Simulation summary

Crystal & Symmetry & Case & Method & Remark & Result \\
\hline
tetragonal BaAg2GaGe & P4/nmm, tetragonal & - & hybrid DFT (HSE06) & - & DOS within ~0.4 eV of EF 0.454 states/eV per atom \\
monoclinic MgBrAt & C2/m, monoclinic & atomically thin sheet, 2-layer & LDA (VWN) & - & electron effective mass 0.22 mₑ \\
orthorhombic Nb8C3N5 & Amm2, orthorhombic & B_C center (site 2 of 3), on 1 of 6 sublattice sites & DFT (PBEsol) & - & DOS within ~0.4 eV of EF 0.477 states/eV per atom \\
Mg2Cd5STe6 & Cm & Se substituting for Te (site 5 of 6), 1 in 12 & r2SCAN+SOC & doubtful: it includes the strain energy of another functional's geometry & substitution energy -0.46 eV \\
tetragonal Rb2TeBr6 & I4/m, tetragonal & I_Br center (1-fold site), on 1 of 24 sublattice sites & LAK & doubtful: it includes the strain energy of another functional's geometry & substitution energy 0.47 eV \\
cubic YAg5 & F-43m, cubic & neutral Y_Ag center (6-fold site), calculated in a cell of 24 atoms & DFT (r2SCAN) & - & mean outward relaxation of the nearest neighbours around the defect 0.044 Å; maximum host-atom displacement 0.182 Å \\
rhombohedral BaRhCu2 & R3m, rhombohedral & neutral Rh_Cu center (site 2 of 2), 32-site supercell, all Δμ = 0 relative to the elemental phases & r2SCAN+SOC & doubtful: it includes the strain energy of another functional's geometry & E_form -0.12 eV \\
hexagonal LiBC (11-20) surface & P6_3/mmc, hexagonal & 6.9-Å-thick slab & MACE-MPA-0 (machine-learned potential) & - & surface energy 2.74 J m⁻² \\
In5GaP4Sb2 & P3m1 & neutral In vacancy (site 3 of 5), 36-atom cell & vdW-DF & doubtful & total spin moment per cell 0.332 Bohr magnetons; max. atomic spin moment ms 0.053 Bohr magnetons \\
orthorhombic Mg2ScSn3 (010) surface & Cmmm, orthorhombic & 21.4-Å-thick slab & BEEF-vdW & - & DOS within ~0.2 eV of EF 0.524 states/eV per atom \\
tetragonal Ba3Ti2O6 (101) surface & I4/mmm, tetragonal & 3.9-Å-thick slab & DFT (PBEsol) & - & surface energy 0.89 J m⁻² \\
rhombohedral SnGeSeTe (010) surface & R3m, rhombohedral & 10.4-Å-thick slab & hybrid DFT (HSE06) & - & theoretical minimum direct band gap 0.878 eV \\